G0W0@ωB97X-D3(BJ)//ωB97X-D3(BJ) gives gaseous GaH2(hmds) (name: (bis(trimethylsilyl)amido)dihydridogallium) (remark: not checked against measurements) a binding energy of occupied level 2 counted down from the HOMO, degenerate levels counted once of 10.3 eV, a binding energy of occupied level 3 counted down from the HOMO, degenerate levels counted once of 10.7 eV, a binding energy of occupied level 4 counted down from the HOMO, degenerate levels counted once of 10.8 eV, a binding energy of occupied level 5 counted down from the HOMO, degenerate levels counted once of 11.5 eV, a binding energy of occupied level 6 counted down from the HOMO, degenerate levels counted once of 11.9 eV and a binding energy of occupied level 7 counted down from the HOMO, degenerate levels counted once of 11.9 eV.

one-shot HSE06 on r²SCAN+rVV10 orbitals and geometries predicts that a freestanding Hf$_{0.5}$Zr$_{0.5}$O$_{2}$ membrane with (101) faces and 6 cation layers, derived from the tetragonal P42/nmc polymorph (3.6 × 3.6 × 5.2 Å indexing cell, Hf,Zr alternating planes, bare, 1 Ba_Hf with 1 V_O per 45 Å² cell, surface-cation-layer dopants) (remark: not checked against measurements; the doped film is only metastable; the k-mesh can miss a band edge) has an E$_{vac}$ − E$_{VBM}$ at the surface closest to the dopants of 6.44 eV, a far-side ionization potential (IP) of 7.68 eV, an electron affinity χ on the dopant side of 1.01 eV, a χ (surface far from the dopants) of 2.26 eV and a calculated VBM–CBM gap (counting any surface states) of 5.42 eV.

GGA-PBEsol predicts that the band of the bend of OH bonded to Si (the lower in wavenumber of 2 such; one mode per cell) at the reacting site after the step Mg-O-H* + Hf(NMe2)4 → Mg-O-Hf(NMe2)3* + HNMe2 (earlier: MgCp2 binds at O-H and loses Cp as CpH, then H2O replaces the grafted group's Cp with OH, releasing CpH) on OH-terminated α-cristobalite SiO$_{2}$(101) with 4.9 single Si-OH groups per nm² (1.6 nm² per periodic cell) (remark: not checked against measurements; the product may have lower forms) has an I$_{IR}$ per cell (E ⊥ surface) of 1.2 km/mol.

LAK on r²SCAN geometries gives an O atom (bonded to 2 Ga and 2 Zn; 3.35 Å from the defect) at interstitial H (charge +1; as a hydroxyl; nearest metals Zn at 2.4 Å, Zn at 2.4 Å, Zn at 2.6 Å, Ga at 2.8 Å and Zn at 2.8 Å) in amorphous In-Ga-Zn-O (In:Ga:Zn = 1:3:6) (remark: such values missed their lab check; a learned potential made the glass; includes a lasting rearrangement of the glass) an electric quadrupole coupling constant C_Q of the O-17 nucleus of 2.58 MHz.

rev-vdW-DF2 predicts that AlH(CH3)2 adsorbed on Al/Sc-terminated Al3Sc(111) precovered with 2.5 (MeCp) per nm² (slab cell with a surface area of 2.03 nm²) (remark: this method missed its lab check on clean surfaces; the surface itself rearranges; the layer rearranges into a higher form than its reference, and a lower one may exist; an adsorbed state may be short-lived; may include a further rebuilding of the surface; the clean surface's cell may differ in width) has a shift in adsorption energy vs. the clean surface (positive if weaker) of 0.40 eV.

r²SCAN ΔSCF gives a Ga atom (neighbours O at 1.85, 1.85 and 1.89 Å; H at 1.57 Å; nearest metal Ga at 2.97 Å; 1.57 Å from the defect) at interstitial H (charge -1; as H on metal; nearest metals Ga at 1.6 Å, Ga at 1.8 Å, Ga at 2.8 Å, Ga at 2.8 Å and Ga at 3.0 Å) in Ga$_{2}$O$_{3}$ in the amorphous phase (remark: not checked against measurements; a learned potential made the glass; usually not the lowest form at this charge; includes a lasting rearrangement of the glass; without the cell's charged background, about 0.2 eV higher per unit of positive charge) a core-electron binding energy shift ΔCEBE of Ga 2p from the Ga mean in the defect-free film of -0.11 eV.

HSE06 hybrid DFT gives a Cu atom occupying a Mg lattice site in cubic MgO in Fm$\bar{3}$m (charge 0, spin 1/2, about D4h symmetry, nucleus: O with 1 Cu at 2.03 Å and 5 Mg at 2.11 to 2.17 Å, 2.03 Å from the atom with the most spin, mean of 2 alike) a ¹⁷O A-tensor eigenvalue of smallest magnitude of -24.3 MHz, a ¹⁷O HFC principal value A$_{ii}$ (second largest in magnitude) of -24.3 MHz, a largest-magnitude principal value of the ¹⁷O hyperfine tensor of -63.1 MHz and a core spin-polarisation contribution to A$_{iso}$(¹⁷O) of 9.78 MHz.

PBEsol at r²SCAN's lattice gives the complex formed by a Si atom occupying a Ga lattice site and an As-on-Ga antisite defect in zincblende GaAs in F$\bar{4}$3m (charge +1, Cs symmetry, local vibrational mode: the 2nd highest of 3) (remark: the cell may be too small) a harmonic frequency calculated in the 64-atom host supercell with one k-point of 373 cm-1.